Computed values

Calculations on Fe₅Co (#123) with r2SCAN meta-GGA yield an ε1 at 633 nm of -1.2 and an ε″(633 nm) of 20.

With r2SCAN+rVV10, we obtain for Ba₂PtAs₂ (#12) an ε1 at 633 nm of 5.4 and an ε″(633 nm) of 10.

With r2SCAN+rVV10, we obtain for CaZn₂BiSb (#156) an ε1 at 633 nm of 21 and an ε″(633 nm) of 9.5.

Calculations on Mg₃PdCu₂ (#123) with r2SCAN meta-GGA yield an ε1 at 633 nm of -13 and an ε″(633 nm) of 12.

Calculations on Ba₂Ir₄In₁₃ (#36) with r2SCAN meta-GGA yield an ε1 at 633 nm of 1.4 and an ε″(633 nm) of 21.

With r2SCAN meta-GGA, we obtain for BaSrCuSi₃ (#69) an ε1 at 633 nm of 9.8 and an ε″(633 nm) of 9.5.

Calculations on Ba₃Au₄Bi₄ (#71) with r2SCAN+rVV10 yield an ε1 at 633 nm of 2.0 and an ε″(633 nm) of 18.

Calculations on Eu3Ga2P4 (C2/c) with r2SCAN meta-GGA yield an ε1 at 633 nm of 11 and an ε″(633 nm) of 3.2.

With r2SCAN meta-GGA, we obtain for Sr₃Ni₄Cu₄ (#217) an ε1 at 633 nm of -4.9 and an ε″(633 nm) of 16.

With r2SCAN meta-GGA, we obtain for Pd₂Cu₂As (#15) an ε1 at 633 nm of -4.0 and an ε″(633 nm) of 19.

With r2SCAN meta-GGA, we obtain for SrScPt2Cu (I-4m2) an ε1 at 633 nm of -0.66 and an ε″(633 nm) of 14.

With r2SCAN meta-GGA, we obtain for IrPtGa₂ (#123) an ε1 at 633 nm of -0.96 and an ε″(633 nm) of 12.

With r2SCAN meta-GGA, we obtain for CaRh₃Ge₆ (#63) an ε1 at 633 nm of 3.5 and an ε″(633 nm) of 19.

Calculations on La₃MgNi₈ (#160) with r2SCAN meta-GGA yield an ε1 at 633 nm of 0.47 and an ε″(633 nm) of 23.

With r2SCAN meta-GGA, we obtain for Ba4Ag3 (R-3m) an ε1 at 633 nm of -1.2 and an ε″(633 nm) of 3.3.

With r2SCAN meta-GGA, we obtain for Mg₂RhIn (#194) an ε1 at 633 nm of -1.2 and an ε″(633 nm) of 13.

Calculations on ZrAgAl2 (P4/mmm) with r2SCAN meta-GGA yield an ε1 at 633 nm of 4.5 and an ε″(633 nm) of 14.

Calculations on Zr2NiAs2 (P63/mmc) with r2SCAN meta-GGA yield an ε1 at 633 nm of 0.50 and an ε″(633 nm) of 23.

With r2SCAN meta-GGA, we obtain for Sc4AgAl3 (Pmmm) an ε1 at 633 nm of -1.9 and an ε″(633 nm) of 22.

With r2SCAN meta-GGA, we obtain for Sr₂Cu₃AuGa₄ (#115) an ε1 at 633 nm of -15 and an ε″(633 nm) of 13.

With r2SCAN meta-GGA, we obtain for Y2AuS (Cmcm) an ε1 at 633 nm of -5.0 and an ε″(633 nm) of 12.

Calculations on CuAgAuGa (#216) with r2SCAN meta-GGA yield an ε1 at 633 nm of -11 and an ε″(633 nm) of 2.3.

Calculations on Zr3CuS (Cmcm) with r2SCAN meta-GGA yield an ε1 at 633 nm of -0.55 and an ε″(633 nm) of 19.

Calculations on AgIn₃ (#221) with r2SCAN meta-GGA yield an ε1 at 633 nm of -33 and an ε″(633 nm) of 22.

Calculations on Pd₅Au₆Bi (#71) with r2SCAN meta-GGA yield an ε1 at 633 nm of -9.2 and an ε″(633 nm) of 17.

With r2SCAN meta-GGA, we obtain for ScNiRhGa (#216) an ε1 at 633 nm of -0.05 and an ε″(633 nm) of 13.

Calculations on Sr₂Cu₄InGa₃ (#115) with r2SCAN meta-GGA yield an ε1 at 633 nm of -15 and an ε″(633 nm) of 15.

Calculations on SrCaGaSi (Amm2) with r2SCAN meta-GGA yield an ε1 at 633 nm of 7.9 and an ε″(633 nm) of 18.

With r2SCAN meta-GGA, we obtain for NiCu₆ (#166) an ε1 at 633 nm of -14 and an ε″(633 nm) of 14.

With r2SCAN meta-GGA, we obtain for ordered CaMg₀.₅Zn₁.₅ (#166) an ε1 at 633 nm of -17 and an ε″(633 nm) of 10.

Calculations on Ca3Ga2GeSi (Imm2) with r2SCAN meta-GGA yield an ε1 at 633 nm of 13 and an ε″(633 nm) of 12.

With r2SCAN meta-GGA, we obtain for CuGa (#191) an ε1 at 633 nm of -12 and an ε″(633 nm) of 24.